We ran HSE06 on the nitrogen–scandium complex (Nᵢ–Sc(Ga)) in GaN (charge 0, spin 1/2, about C1 symmetry, nucleus: Ga with 4 N at 1.92 to 1.94 Å, 2.75 Å from the atom with the most spin) (remark: the isotropic part lacks core polarization) and found that its smallest-magnitude principal value of the ⁶⁹Ga hyperfine tensor is 145 MHz, its intermediate-magnitude principal value of the ⁶⁹Ga hyperfine tensor is 147 MHz and its gallium-69 hyperfine parameter along the principal axis of strongest coupling is 200 MHz.
We ran HSE06 on Hf on Ga's site in zinc-blende GaP (F-43m) (charge 0, spin 1/2, about D2 symmetry, nucleus: Ga with 4 P at 2.35 to 2.36 Å, 3.9 Å from the atom with the most spin, mean of 4 alike, the lower in isotropic coupling's size of 2 such) (remark: the isotropic part lacks core polarization) and found that its smallest-magnitude principal value of the ⁶⁹Ga hyperfine tensor is 21.8 MHz, its intermediate-magnitude principal value of the ⁶⁹Ga hyperfine tensor is 22.0 MHz and its gallium-69 hyperfine parameter along the principal axis of strongest coupling is 23.1 MHz.
When Al on Ge's site next to Ga on Ge's site in rutile GeO2 (P42/mnm) (charge 0, spin 1, about Cs symmetry, nucleus: Ga with 6 O at 1.87 to 2.06 Å, part of the defect, 2.06 Å from the atom with the most spin) is calculated with HSE06 (remark: the isotropic part lacks core polarization), the smallest-magnitude principal value of the ⁶⁹Ga hyperfine tensor is -35.3 MHz, the intermediate-magnitude principal value of the ⁶⁹Ga hyperfine tensor is -36.1 MHz and the gallium-69 hyperfine parameter along the principal axis of strongest coupling is -38.0 MHz.
We ran HSE06 on the gallium–gold complex (GaSi–AuSi) in Si (charge +1, spin 1/2, about Cs symmetry, nucleus: Ga with 3 Si at 2.39 to 2.40 Å and 1 Au at 2.64 Å, part of the defect, 4.08 Å from the atom with the most spin) (remark: the isotropic part lacks core polarization) and found that its smallest-magnitude principal value of the ⁶⁹Ga hyperfine tensor is -17.6 MHz, its intermediate-magnitude principal value of the ⁶⁹Ga hyperfine tensor is -33.5 MHz and its gallium-69 hyperfine parameter along the principal axis of strongest coupling is -36.6 MHz.